Computed values

r²SCAN run on zirconium disilicide (ZrSi2) in Cmcm, Ni diffusion via vacancies, on Zr's site, paired with a Zr vacancy, axes c < a < b finished: Bader charge of Ni (in the lowest state) = -1.24 e, magnetic moment of Ni (in the lowest state) = 0 μB, relaxation volume (in the lowest state) = -8.1 Å³, shortest Ni-Si distance (in the lowest state) = 2.19 Å
ωB97M-V/SMD//B3LYP-D4 run on first intermediate in the aqueous cleavage of the Sn-O bond of SnF3-OSi(OH)3 (a cluster model of a silicate of Sn) by HCl, 3 further explicit waters, etchant at 1 mol/L, its parts already together, a path on which the metal first binds the new group; at this point: with the bond whole and a new group other than water on the metal finished: Sn-O Wiberg bond order (bond to the leaving group) = 0.53, intrinsic atomic orbital charge on the central Sn = 1.95 e, intrinsic atomic orbital charge on the leaving O = -1.05 e, Sn-Cl Wiberg bond order (new bond) = 0.70